compound & space group & case & functional & remark & ω_max(Γ) [cm^-1] \\
\hline
Ti3Pt2Au & P4/mmm & - & PET-OMat-S (machine-learned potential) & without LO-TO splitting & 218 \\
tetragonal magnesium boron nitride & #123 & - & PBEsol & without LO-TO splitting & 1740 \\
orthorhombic NbZr2C & #63 & - & PBEsol & without LO-TO splitting & 508 \\
trigonal MgIr2Sn2 & #164 & ε_biax = -1.5% in the (11-20) plane & HSE06 & without LO-TO splitting & 321 \\
trigonal AlPSnS & #156 & - & r²SCAN+D3(BJ) & without LO-TO splitting & 392 \\
rhombohedral SnIn2Se4 & #166 & - & r²SCAN+rVV10 & without LO-TO splitting & 199 \\
trigonal Ag2Zn3 & #164 & - & PET-MAD-S 1.6 (machine-learned potential) & without LO-TO splitting & 199 \\
tetragonal Cs2ZrBr5I & #107 & - & HSE06 & without LO-TO splitting & 226 \\
cubic GaY2Ag & #225 & - & PBEsol & without LO-TO splitting & 155 \\
monoclinic Y4Sc2C3 & #12 & - & PET-MAD-S 1.6 (machine-learned potential) & without LO-TO splitting & 474 \\
trigonal InGaPBi & #156 & same cell size and shape as InGaPSb & WC & without LO-TO splitting & 345 \\
InGa4P2Sb3 & R3m & at 2 GPa & PBEsol & without LO-TO splitting & 359 \\